PBEsol run on Ta in Im3̄m, Ta-site S impurity at the edge dislocation (b = 1/2⟨111⟩), Burgers vector 1/2⟨111⟩, line along ⟨112⟩, glide plane (110), one defect per 8.0 Å of line finished: nearest-neighbor distance of S in the bulk = 2.52 Å, Löwdin atomic charge on S (bulk) = -0.01 e
HSE06 on r2SCAN geometries run on a-Ga₂O₃, O atom (bonded to 3 Ga; 2.70 Å from the defect) at an O vacancy holding one H (charge +1; as H on metal; the missing O was bonded to 3 Ga; nearest metals Ga at 1.8 Å, Ga at 2.2 Å, Ga at 2.3 Å, Ga at 3.1 Å and Ga at 3.6 Å) (remark: such values missed their lab check; a learned potential made the glass) finished: C_Q (e²qQ/h) of ¹⁷O = 4.92 MHz